Computed values

r2SCAN + transition-state theory with r2SCAN vibrations predicts that OsSi (Pm-3m) (stoichiometric crystal) (remark: this method missed its lab check on diffusion in compounds; uses lower magnetic states in which it wasn't relaxed; a lower path may exist) has a Arrhenius activation energy at 300 °C of the net-transport (not tracer) diffusivity of Si of 2.92 eV, a log10 of the net-transport (not tracer) diffusivity of Si in cm²/s at 100 °C of -40.4, a log10 of the net-transport (not tracer) diffusivity of Si in cm²/s at 300 °C of -26.6, a log10 of the net-transport (not tracer) diffusivity of Si in cm²/s at 400 °C of -22.8, a prefactor of the net-transport (not tracer) diffusivity of Si of 0.1 cm²/s and an activation volume of the net-transport (not tracer) diffusivity of Si of 1.13 atomic volumes.
PBEsol + transition-state theory with r2SCAN vibrations gives TaSi2 (P6_222) (stoichiometric crystal) (remark: the same calculation in r2SCAN missed its lab check on diffusion in compounds; a lower path may exist) a Arrhenius activation energy at 300 °C of the net-transport (not tracer) diffusivity of Si (in the basal plane) of 2.63 eV, a log10 of the net-transport (not tracer) diffusivity of Si in cm²/s at 100 °C (in the basal plane) of -37.3, a log10 of the net-transport (not tracer) diffusivity of Si in cm²/s at 300 °C (in the basal plane) of -25.0 and a log10 of the net-transport (not tracer) diffusivity of Si in cm²/s at 400 °C (in the basal plane) of -21.5.
RPBE + transition-state theory with r2SCAN vibrations predicts that Ru2Si (Pnma) (0.2 at.% excess Si) (remark: the same calculation in r2SCAN missed its lab check on diffusion in compounds; a lower path may exist) has a Arrhenius activation energy at 300 °C of the net-transport (not tracer) diffusivity of Si (along a) of 2.18 eV, a log10 of the net-transport (not tracer) diffusivity of Si in cm²/s at 100 °C (along a) of -34.4, a log10 of the net-transport (not tracer) diffusivity of Si in cm²/s at 300 °C (along a) of -24.1 and a log10 of the net-transport (not tracer) diffusivity of Si in cm²/s at 400 °C (along a) of -21.2.
r2SCAN + transition-state theory with r2SCAN vibrations gives TiSi2 (Cmcm) (0.2 at.% excess Ti) (remark: this method missed its lab check on diffusion in compounds; leaves out a mechanism that could be faster; a lower path may exist) a Arrhenius activation energy at 300 °C of the net-transport (not tracer) diffusivity of Si (along b) of 1.84 eV, a log10 of the net-transport (not tracer) diffusivity of Si in cm²/s at 100 °C (along b) of -27.4, a log10 of the net-transport (not tracer) diffusivity of Si in cm²/s at 300 °C (along b) of -18.7, a log10 of the net-transport (not tracer) diffusivity of Si in cm²/s at 400 °C (along b) of -16.3, a prefactor of the net-transport (not tracer) diffusivity of Si (along b) of 0.003 cm²/s and an activation volume of the net-transport (not tracer) diffusivity of Si (along b) of 0.58 atomic volumes.
RPBE + transition-state theory with r2SCAN vibrations predicts that CoSi (P2_13) (0.2 at.% excess Co) (remark: the same calculation in r2SCAN missed its lab check on diffusion in compounds; a lower path may exist) has a Arrhenius activation energy at 300 °C of the net-transport (not tracer) diffusivity of Si of 1.89 eV.
PBEsol + transition-state theory with r2SCAN vibrations gives ZrSi2 (Cmcm) (0.2 at.% excess Si) (remark: the same calculation in r2SCAN missed its lab check on diffusion in compounds; a lower path may exist) a Arrhenius activation energy at 300 °C of the net-transport (not tracer) diffusivity of Si (along c) of 2.22 eV, a log10 of the net-transport (not tracer) diffusivity of Si in cm²/s at 100 °C (along c) of -31.0, a log10 of the net-transport (not tracer) diffusivity of Si in cm²/s at 300 °C (along c) of -20.5 and a log10 of the net-transport (not tracer) diffusivity of Si in cm²/s at 400 °C (along c) of -17.6.
RPBE + transition-state theory with r2SCAN vibrations predicts that RhSi (Pnma) (0.2 at.% excess Rh) (remark: the same calculation in r2SCAN missed its lab check on diffusion in compounds; a lower path may exist) has a Arrhenius activation energy at 300 °C of the net-transport (not tracer) diffusivity of Si (along b) of 0.74 eV, a log10 of the net-transport (not tracer) diffusivity of Si in cm²/s at 100 °C (along b) of -16.5, a log10 of the net-transport (not tracer) diffusivity of Si in cm²/s at 300 °C (along b) of -13.0 and a log10 of the net-transport (not tracer) diffusivity of Si in cm²/s at 400 °C (along b) of -12.0.
RPBE + transition-state theory with r2SCAN vibrations predicts that ScSi (Cmcm) (0.2 at.% excess Si) (remark: the same calculation in r2SCAN missed its lab check on diffusion in compounds; a lower path may exist) has a Arrhenius activation energy at 300 °C of the net-transport (not tracer) diffusivity of Si (along c) of 2.00 eV, a log10 of the net-transport (not tracer) diffusivity of Si in cm²/s at 100 °C (along c) of -33.1, a log10 of the net-transport (not tracer) diffusivity of Si in cm²/s at 300 °C (along c) of -23.7 and a log10 of the net-transport (not tracer) diffusivity of Si in cm²/s at 400 °C (along c) of -21.1.
r2SCAN + transition-state theory with r2SCAN vibrations predicts that IrSi (Pnma) (0.2 at.% excess Ir) (remark: this method missed its lab check on diffusion in compounds; the perfect crystal would probably distort at 0 K; a lower path may exist; the crystal distorts easily, so it may depend on the cell; may not be converged with the cell's size) has a Arrhenius activation energy at 300 °C of the net-transport (not tracer) diffusivity of Si (along c) of 2.08 eV, a log10 of the net-transport (not tracer) diffusivity of Si in cm²/s at 100 °C (along c) of -33.3, a log10 of the net-transport (not tracer) diffusivity of Si in cm²/s at 300 °C (along c) of -23.5, a log10 of the net-transport (not tracer) diffusivity of Si in cm²/s at 400 °C (along c) of -20.8, a prefactor of the net-transport (not tracer) diffusivity of Si (along c) of 6e-06 cm²/s and an activation volume of the net-transport (not tracer) diffusivity of Si (along c) of 0.75 atomic volumes.
r2SCAN + transition-state theory with r2SCAN vibrations predicts that NiSi (Pnma) (stoichiometric crystal) (remark: this method missed its lab check on diffusion in compounds; a lower path may exist) has a Arrhenius activation energy at 300 °C of the net-transport (not tracer) diffusivity of Si (along a) of 2.93 eV, a log10 of the net-transport (not tracer) diffusivity of Si in cm²/s at 100 °C (along a) of -40.6, a log10 of the net-transport (not tracer) diffusivity of Si in cm²/s at 300 °C (along a) of -26.8, a log10 of the net-transport (not tracer) diffusivity of Si in cm²/s at 400 °C (along a) of -23.0, a prefactor of the net-transport (not tracer) diffusivity of Si (along a) of 0.08 cm²/s and an activation volume of the net-transport (not tracer) diffusivity of Si (along a) of 1.25 atomic volumes.
PBEsol + transition-state theory with r2SCAN vibrations predicts that Rh2Si (Pnma) (0.2 at.% excess Si) (remark: the same calculation in r2SCAN missed its lab check on diffusion in compounds; a lower path may exist) has a Arrhenius activation energy at 300 °C of the net-transport (not tracer) diffusivity of Si (along b) of 1.47 eV, a log10 of the net-transport (not tracer) diffusivity of Si in cm²/s at 100 °C (along b) of -26.7, a log10 of the net-transport (not tracer) diffusivity of Si in cm²/s at 300 °C (along b) of -19.8 and a log10 of the net-transport (not tracer) diffusivity of Si in cm²/s at 400 °C (along b) of -17.9.
RPBE + transition-state theory with r2SCAN vibrations gives Ni2Si (Pnma) (stoichiometric crystal) (remark: the same calculation in r2SCAN missed its lab check on diffusion in compounds; a lower path may exist) a Arrhenius activation energy at 300 °C of the net-transport (not tracer) diffusivity of Si (along c) of 2.49 eV, a log10 of the net-transport (not tracer) diffusivity of Si in cm²/s at 100 °C (along c) of -35.9, a log10 of the net-transport (not tracer) diffusivity of Si in cm²/s at 300 °C (along c) of -24.1 and a log10 of the net-transport (not tracer) diffusivity of Si in cm²/s at 400 °C (along c) of -20.9.
r2SCAN + transition-state theory with r2SCAN vibrations gives YSi (Cmcm) (0.2 at.% excess Si) (remark: this method missed its lab check on diffusion in compounds; a lower path may exist) a Arrhenius activation energy at 300 °C of the net-transport (not tracer) diffusivity of Si (along b) of 2.11 eV, a log10 of the net-transport (not tracer) diffusivity of Si in cm²/s at 100 °C (along b) of -33.8, a log10 of the net-transport (not tracer) diffusivity of Si in cm²/s at 300 °C (along b) of -23.9, a log10 of the net-transport (not tracer) diffusivity of Si in cm²/s at 400 °C (along b) of -21.1, a prefactor of the net-transport (not tracer) diffusivity of Si (along b) of 4e-06 cm²/s and an activation volume of the net-transport (not tracer) diffusivity of Si (along b) of 1.18 atomic volumes.